Task: estimate the PBEsol result for the band of the torsion of SiH bonded to Ge (mixed with the bend of H bonded to two Si; one mode per cell) at the reacting site after the step SiH3* → SiH* + H2(g) (at two bonded surface atoms (Ge-SiH3 and Ge-H)) on Si(110) surface with all other sites capped by H (simulation cell of 1.3 nm²) (remark: not checked against measurements; the product may have lower forms).
Answer: infrared intensity (per cell, field normal to the surface) 1.2 km/mol

Q: What does rev-vdW-DF2 give for the band of the Si-N stretch of NH bonded to two Si (mixed with the rock of NH2 bonded to Si; bend of NH bonded to two Si; one mode per cell) on a-Si3N4 surface (4.3 NH2 nm⁻², 4.3 NH nm⁻²) (simulation cell of 1.2 nm²) (remark: not checked against measurements; one small patch, and a learned potential made the glass; less sure, as it couples to atoms that were held)?
A: The infrared intensity (per cell, field normal to the surface) is 0.1 km/mol.

Q: What does PBEsol give for the band of the Al-O stretch of OH bonded to two Al and Hf (mixed with the skeletal bend at Al bonded to six O; motion of the slab's own bonds; one mode per cell) at the reacting site after the step O-H* + HfI4 → O-HfI3* + HI on hydroxyl-covered (0001) face of alpha-Al2O3 with 15.3 bridged OH groups/nm² (simulation cell of 1.4 nm²) (remark: not checked against measurements; the product may have lower forms; less sure, as it couples to atoms that were held; rough, from few k-points)?
A: The infrared intensity (per cell, summed over both in-plane directions) is 220 km/mol.

Task: estimate the r2SCAN+rVV10 result for the band of the antisymmetric Hf-N stretch of N bonded to two C and Hf (mixed with the rock of CH3 bonded to N; 2 modes per cell) at the reacting site after the step Si-H* + Hf(NMe2)4 → Si-Hf(NMe2)3* + HNMe2 on (2×1)-reconstructed Si0.5Ge0.5(100) surface with each dimer atom capped by a single H (simulation cell of 1.2 nm²) (remark: not checked against measurements; this method's intensities are noisy on Si and Ge, and weak ones by twofold or more; one random arrangement of the alloy; the product may have lower forms).
Answer: infrared intensity (per cell, field normal to the surface) 0.3 km/mol

Q: What does r2SCAN+rVV10 give for the band of the O-H stretch of hydrogen-bonded OH bonded to two Hf (the lower in wavenumber of 2 such; one mode per cell) at the reacting site after the step O-H* + Hf(OMe)4 → O-Hf(OMe)3* + MeOH on hydroxylated monoclinic HfO2(-111) with terminal and bridging OH densities of 2.3 and 2.3 nm⁻² respectively (simulation cell of 1.3 nm²) (remark: not checked against measurements; the product may have lower forms)?
A: The infrared intensity (per cell, field normal to the surface) is 17 km/mol.

Task: estimate the r2SCAN+rVV10 result for the band of the antisymmetric C-H stretch of CH3 bonded to N (the 3rd highest in wavenumber of 4 such; 2 modes per cell) at the reacting site after the step Hf(NEtMe)4 → Hf(NEtMe)3* + NEtMe* on bare α-quartz SiO2(0001), closed by siloxane bridges (simulation cell of 1.4 nm²) (remark: not checked against measurements; the product may have lower forms).
Answer: infrared intensity (per cell, field normal to the surface) 6.5 km/mol

Q: What does rev-vdW-DF2 give for the band of the Ge-H stretch of GeH bonded to three Ge (12 modes per cell) on H-terminated Ge(110) (one H per surface Ge atom) (simulation cell of 1.4 nm²) (remark: not checked against measurements)?
A: The infrared intensity (per cell, field normal to the surface) is 180 km/mol.

Q: What does PBEsol give for the band of the rock of NH2 bonded to Al (3 modes per cell) at the reacting site after the step N-H* + MoO2Cl2 → N-MoO2Cl* + HCl on AlN(10-10) with NH2 and H coadsorbed one per site on all first-layer Al and N atoms respectively (simulation cell of 0.9 nm²) (remark: not checked against measurements; the product may have lower forms; less sure, as it couples to atoms that were held; rough, from few k-points)?
A: The infrared intensity (per cell, summed over both in-plane directions) is 280 km/mol.

Task: estimate the rev-vdW-DF2 result for the band of the skeletal bend at C bonded to two C and N (mixed with the skeletal bend at CH bonded to two C and Ru; the 2nd highest in wavenumber of 3 such; one mode per cell) at the reacting site after the step aniline → NHPh* + H* (aniline dissociates at a bond to H) on bare Ru(0001) (1.0 nm² cell) (remark: not checked against measurements; the product may have lower forms).
Answer: infrared intensity (per cell, field normal to the surface) 0.0 km/mol

Q: What does PBEsol give for the band of the bend of SiH bonded to three C (8 modes per cell) at the reacting site before the step Si-H* + SiMe3(NMe2) → Si-SiMe3* + HNMe2 on 4H-SiC(0001) slab with one H adsorbed on every first-layer Si atom (simulation cell of 1.0 nm²) (remark: not checked against measurements)?
A: The infrared intensity (per cell, field normal to the surface) is 0.0 km/mol.

Q: What does PBEsol give for the band of the N-H stretch of hydrogen-bonded NH3 bonded to Ga (the 2nd highest in wavenumber of 3 such; 3 modes per cell) on GaN(0001), with NH2 on three in four of the top Ga atoms and NH3 on the rest (1.0 nm² cell) (remark: not checked against measurements; the slab has an unscreened polarization field)?
A: The infrared intensity (per cell, field normal to the surface) is 0.5 km/mol.